Computed values

| formula | space group | case | functional | remark | surface formation energy [J m⁻²] |
|---|---|---|---|---|---|
| Co2NiAl | R3m | (11-20) surface, 3.8 Å film | PBEsol | - | 2.30 |
| MgZn2S2Te | Imm2 | (100)-oriented surface, 6.0 Å film | r²SCAN+D4 | - | 0.51 |
| MoIr5Al4 | P4/mmm | (101)-oriented surface, 5.7 Å film | r2SCAN | - | 2.88 |
| CaNiGa2 | Cmcm | (110)-oriented surface, 7.4 Å film | HSE06 | doubtful: it includes the strain energy of another functional's geometry | 1.16 |
| HfTi3Si4 | Pmc2_1 | (110)-oriented surface, 8.3 Å film | optB88-vdW | doubtful: it includes the strain energy of another functional's geometry | 2.36 |
| SrSiV2O8 | P-3 | (10-10)-oriented surface, 9.2 Å film | CHGNet 0.3.0+D3(BJ) (machine-learned potential) | - | 0.68 |
| MgHf3N | Cmcm | (110) surface, 12.5 Å film | r2SCAN | - | 2.21 |
| BaIr8P4 | I4/m | (110)-oriented surface, 22.0 Å film | PBEsol | - | 2.09 |
| CaPtP | Pmc2_1 | (110)-oriented surface, 3.8 Å film | HISS | doubtful: it includes the strain energy of another functional's geometry | 1.11 |
| TiAu9 | C2/m | (010) surface, 4.0 Å film | HSEsol | doubtful: it includes the strain energy of another functional's geometry | 1.26 |
| Cs5H4Br | C2/m | (100)-oriented surface, 13.2 Å film | HSE06 | - | 0.16 |
| CoNi3Cu2 | P4mm | (110)-oriented surface, 5.2 Å film | HSE06 | doubtful: it includes the strain energy of another functional's geometry | 1.29 |